Simulation summary

We ran r2SCAN+rVV10 on trigonal SnAs4Se7 (P-3m1, no. 164) and found that its ΔE_f is -0.14 eV atom⁻¹.
When tetragonal AlRh2B2 (I4/mmm, no. 139) is calculated with r²SCAN, the ΔE_f is -0.48 eV atom⁻¹.
We ran HSE06 on Ra3Sr3SO5 (Cm) (remark: doubtful: it includes the strain energy of another functional's geometry) and found that its ΔE_f is -2.42 eV atom⁻¹.
We ran PET-MAD-S 1.6 (machine-learned potential) on orthorhombic Be2RaAsP (Cmcm, no. 63) and found that its ΔE_f is -0.75 eV atom⁻¹.